Computed values

Compound  Space group  System  Method  Lowest optical phonon at Γ (negative if imaginary) by r2SCAN [cm⁻¹]  Highest phonon at Γ without the LO shift by r2SCAN [cm⁻¹]  Lowest phonon among the waves that double the cell (negative if imaginary) by r2SCAN [cm⁻¹]  Most imaginary phonon (negative, or 0 if there is none) by r2SCAN [cm⁻¹]  Top of the phonon spectrum by r2SCAN [cm⁻¹]  Mean phonon frequency by r2SCAN [cm⁻¹]
PdLaSb  F$\bar{4}$3m  element: Pd  r2SCAN, harmonic  102  143  63  0  155  104